DFT-r2SCAN predicts that cadmium telluride (temperature: 300) has a phonon thermal conductivity along the c axis at room temperature from r2SCAN Boltzmann transport calculations of 6.09 W m-1 K-1. Experimentally, CdTe (F-43m) has a thermal conductivity of 5.9 W/(m K) (300 K). DFT-r2SCAN gives magnesium polonide (F-43m, no. 216) (temperature: 300) a phonon thermal conductivity along the c axis at room temperature from r2SCAN Boltzmann transport calculations of 10.44 W m-1 K-1.